DFT results

- clean W(110), bis(cyclopentadienyl)dihydridomolybdenum adsorbed on a full inhibitor layer of butanethiol (bound by BuSH → C4H9* + S* + ½ H2; 2.7 per nm²), cell footprint 1.48 nm², gas pressure set to 10 Pa: transition-state theory on r2SCAN+rVV10 (remark: not checked against measurements; with estimated vibrations) log10 of the equilibrium site occupancy (fraction of sites) by the intact molecule at 250 °C, neglecting reactions -6.9
- non-crystalline Si₃N₄ with 4.3 surface NH₂ and 4.3 surface NH per square nanometer, tetrakis(dimethylamido)hafnium adsorbed on a full inhibitor layer of CF3COOH (bound by CF3COOH + NH2* → C2O2F3* + NH3; 3.4 per nm²), less one molecule per cell,, cell footprint 1.16 nm², gas pressure set to 10 Pa: transition-state theory on r2SCAN+rVV10 (remark: not checked against measurements; one patch of a glass that a learned potential made; the slab has a lower form; with estimated vibrations) log10 of the equilibrium site occupancy (fraction of sites) by the intact molecule at 250 °C, neglecting reactions -8.4
- amorphous SiO2 with 4.1 OH per nm², bis(tert-butylimido)bis(dimethylamido)molybdenum adsorbed on a full inhibitor layer of (dimethylamino)trimethylsilane (bound by SiMe3(NMe2) + H* → SiC3H9* + C2H7N; 2.8 per nm²), less one molecule per cell,, 1.45 nm² cell, gas at 10 Pa: transition-state theory on ωB97M-V//r2SCAN+rVV10 (remark: not checked against measurements; one patch of a glass that a learned potential made; the slab has a lower form; with estimated vibrations) log10 of the equilibrium site occupancy (fraction of sites) by the intact molecule at 250 °C, neglecting reactions -8.4
- OH-terminated amorphous Al₂O₃ (7.2 OH nm⁻²), MoO2Cl2 adsorbed on a full inhibitor layer of phenol (bound by phenol + OH* → C6H5O* + H2O; 3.6 per nm²), cell footprint 1.11 nm², gas pressure set to 10 Pa: transition-state theory on optB88-vdW//r2SCAN+rVV10 (remark: not checked against measurements; one patch of a glass that a learned potential made; the slab has a lower form; with estimated vibrations) log10 of the equilibrium site occupancy (fraction of sites) by the intact molecule at 400 °C, neglecting reactions -8.2